Calculated properties

formula & symmetry & case & experimental value & functional & remark & result \\
\hline
Pd3Pt & P-6m2 & (11-20) facet, 5.5 Å thick film & - & optB88-vdW & doubtful: it includes the strain energy of another functional's geometry & surface energy per unit area 2.00 J/m² \\
Al2ZnPtCa & I4mm & (100) facet, 12.4 Å thick film & - & r2SCAN & - & surface energy per unit area 1.24 J/m² \\
HgAg2SiS3Te & Cm & (010) facet, 4.0 Å thick film & - & HSEsol & - & CBM depth below vacuum 3.58 eV \\
CoNiAl6 & R3m & - & - & PBEsol & - & net spin moment 0.18 μB/atom \\
anatase titanium dioxide & I41/amd & As_{O} defect, 1-in-20 replacement & - & r2SCAN & - & calculated occupied-unoccupied gap 0.878 eV \\
SnWS4 & Cm & isolated sheet, 3L & - & r2SCAN & - & density of states within about 0.2 eV of the Fermi energy 0.253 states/eV per atom \\
Sn5Ge5Si2 & P3m1 & C_{Ge} defect (site 1 of 5), 1-in-15 replacement & - & HSE06 & - & ΔE_sub 2.25 eV \\
zinc telluride (ZnTe) & P6422 & (11-20) facet, 5.0 Å thick film & ZnTe (zincblende, F-43m): electron affinity 3.53 eV & PBEsol & - & CBM depth below vacuum 3.81 eV \\
ZnPd7Sb2As2 & C2/m & Al_{Zn} defect, 1-in-4 replacement & - & PBEsol & - & density of states within about 0.4 eV of the Fermi energy 0.439 states/eV per atom \\
Ni5Ir4 & I4/mmm & (110) facet, 16.5 Å thick film & - & PBEsol & - & surface energy per unit area 2.87 J/m² \\
BiSc8Sb3S4 & Fmm2 & - & - & r2SCAN+SOC & - & density of states within about 0.4 eV of the Fermi energy 0.473 states/eV per atom \\
Hf2CSi & P63/mmc & - & - & r2SCAN & - & density of states within about 0.4 eV of the Fermi energy 0.341 states/eV per atom \\
Ti3C2Si & P63/mmc & Nb substituting for Si, 1 in 8 & - & rev-vdW-DF2 & doubtful: it includes the strain energy of another functional's geometry & ΔE_sub 2.13 eV \\
Al8In & I4/mmm & In_{Al} (q = 0) defect (next to 11 Al and 1 In), 27-atom host supercell & - & vdW-DF2 & doubtful & density of states within about 0.4 eV of the Fermi energy 0.449 states/eV per atom \\
ScAl2 & P6/mmm & (11-20) surface, 11.1 Å film & - & HSE06 & doubtful: it includes the strain energy of another functional's geometry & surface energy per unit area 1.30 J/m² \\
Ni5AuTe8 & I-4m2 & - & - & MS1 & - & density of states within about 0.4 eV of the Fermi energy 0.581 states/eV per atom \\